With PBEsol, we obtain for monoclinic GeAlGaO4 (Cc) an εs of 9.5. With PBEsol, we obtain for KInO2 (R-3m) an εs of 10.3. With r2SCAN+D3(BJ)-ATM, we obtain for orthorhombic ordered Rb0.5Li0.5Br (Immm) an εs of 6.4. With PBEsol, we obtain for triclinic Rb2LuGaBrCl5 (P1) an εs of 11.9. With PBEsol, we obtain for cubic K2NaIrH6 (Fm-3m) (+1.6% biaxial strain in the (110) plane, other dimensions held) an εs of 9.7. With PBEsol, we obtain for tetragonal MgAlGaSnAs4 (I-4) (remark: doubtful) an εs of 14.4. With r2SCAN, we obtain for monoclinic GaAlInB2N5 (Cm) an εs of 17.6. Calculations on monoclinic ordered K0.5Na1.5HOCl (Pm) with PBEsol yield an εs of 8.3. With PBEsol, we obtain for Zn3SeTe2 (I-4m2) (remark: doubtful) an εs of 11.5. Calculations on trigonal RbGaSbH (P3m1) with r2SCAN+D3(BJ) (remark: doubtful) yield an εs of 10.5. Calculations on orthorhombic ordered Mg0.5Zn0.5S0.75Te0.25 (Amm2) (-1.2% uniaxial strain along [010]) with PBEsol (remark: doubtful) yield an εs of 8.8. With PBEsol, we obtain for monoclinic Li2LaBiSe3S (Pm) an εs of 36.2. Calculations on tetragonal AgAlCl4 (I-4) with PBEsol yield an εs of 4.9. Calculations on monoclinic Tl2HSBr (P2_1/m) (+2% uniaxial strain along [100]) with PBEsol yield an εs of 30.6. With PBEsol, we obtain for cubic K2ZrWO6 (Fm-3m) an εs of 132.7. With PBEsol, we obtain for tetragonal SrSc2S4 (I422) an εs of 13.3. With PBEsol, we obtain for hexagonal Cs3AsO4 (P6_3) an εs of 6.1. Calculations on Na2KPO4 (I-42m) with r2SCAN yield an εs of 6.2. With r2SCAN, we obtain for SrTiO3 (P21/m) (-1.5% uniaxial strain along [001]) an εs of 10.2. Measurements on unstrained SrTiO3 (cubic, Pm-3m) find a static permittivity of 300. With r2SCAN, we obtain for tetragonal AgInGeO4 (I-4) (remark: doubtful) an εs of 8.1. Calculations on tetragonal K2Ba2BiSb (P-4m2) with PBEsol (remark: doubtful) yield an εs of 10.0. With PBEsol, we obtain for monoclinic ordered Sc0.375In0.375Ga0.25N (P2/m) (-1.2% biaxial strain in the (010) plane) an εs of 55.4. Calculations on monoclinic ordered K0.5Na0.5NbO3 (Pm) (-1.5% biaxial strain in the (001) plane) with r2SCAN yield an εs of 45.7. Measurements on unstrained K0.5Na0.5NbO3 (alloy, perovskite, Amm2) find a static permittivity of 500 (ceramic, 298 K, hot pressed). Calculations on BeCd2S3 (Cmc21) with r2SCAN yield an εs of 9.0.